DFT results

Compound; Symmetry; Method; Remark; Enthalpy of formation [eV/atom]
B5N3PAs; Imm2; vdW-DF-cx; doubtful: it includes the strain energy of another functional's geometry; -0.53
AsGaO₂S; P4mm, #99; DFT-LDA; -; -1.27
TiSnSe₄; C2/m, #12; OFR2; doubtful: it includes the strain energy of another functional's geometry; -0.73
CaInO₂Cl; C2/m, #12; r2SCAN meta-GGA; -; -2.38
Y2CoNiSe6; R-3; DFT (PBEsol); -; -0.99
In₅P₄As; I-4, #82; DFT (PBEsol); -; -0.21
Pb7STe6; R-3m; MACE-MPA-0 (machine-learned potential); -; -0.44
Sr₅Te₄Se; C2/m, #12; DFT-LDA; doubtful: it includes the strain energy of another functional's geometry; -1.82
RbLi₂Sb; R-3m, #166; WC; -; -0.61
La₂Ag₆AlGa₃; P-6m2, #187; vdW-DF-cx; -; -0.25
SnHfSi₂O₈; P2/m, #10; DFT-LDA; -; -2.86
Ti₂V; Cmcm, #63; r²SCAN+SOC; -; 0.11
ScLu2AlO6; C2/m; DFT (PBEsol); -; -3.41
ScAuSe₂; R3m, #160; PET-OMAD-S (machine-learned potential); -; -0.96
B₅N₂P₂As; R3m, #160; TM; doubtful: it includes the strain energy of another functional's geometry; -0.09
WNi₃Cd₂; P4/mmm, #123; TPSS; -; 0.06
Sc₂CdO₄; R3m, #160; HSE06 hybrid DFT; -; -2.89
VNb₃CN₃; P3m1, #156; SevenNet-l3i5 (machine-learned potential); -; -0.79
ZrTi₂CuN; P4/mmm, #123; DFT-LDA; -; -1.04
Cs2KZrOH5; I4mm; SevenNet-l3i5 (machine-learned potential); -; -0.62
V2Te; I4/mmm; TM; -; -0.05
AgHg₂InTe₄; I-42m, #121; PET-OMat-S+D3(BJ) (machine-learned potential); -; -0.14
BaFeSO; P2₁/m, #11; DFT (PBEsol); doubtful: it relaxed to a cell whose proportions differ from the given one's by over 8%; -1.63
Ti₃NbC₂N₂; Pmm2, #25; HSE06 hybrid DFT; doubtful: it includes the strain energy of another functional's geometry; -0.83